First-principles data

Formula & Space group & Case & Functional & Result \\
\hline
ZrScN$_{2}$ & R$\bar{3}$m & (11$\bar{2}$0) surface, film thickness 9.6 Å & PET-OMAD-S (machine-learned potential) & E$_{surf}$ 3.00 J m⁻² \\
Co2Ni2PdPt5Cu6 & P1 & - & PET-OMat-S (machine-learned potential) & volume per atom 13.1 Å3/atom \\